Q: What does r2SCAN meta-GGA give for LiIr2Zn4 (I4/mmm, #139)?
A: The theoretical density is 10.46 g cm⁻³, the decomposition energy ΔEd (compound minus competing phases) is 20 meV per atom, the energy of cohesion is 3.42 eV atom⁻¹ and the DOS at EF is 0.25 per eV per atom.

Q: What does r²SCAN+rVV10 give for MgHfO3 (R-3)?
A: The theoretical density is 7.35 g cm⁻³, the decomposition energy ΔEd (compound minus competing phases) is 69 meV per atom and the energy of cohesion is 6.89 eV atom⁻¹.

Q: What does r2SCAN meta-GGA give for CaV2O4 (Pnma)?
A: The theoretical density is 4.65 g cm⁻³, the decomposition energy ΔEd (compound minus competing phases) is -56 meV per atom and the energy of cohesion is 6.13 eV atom⁻¹.

Q: What does r²SCAN+U give for MgMn5O8 (I-4m2, #119)?
A: The theoretical density is 4.55 g cm⁻³ and the decomposition energy ΔEd (compound minus competing phases) is 2 meV per atom.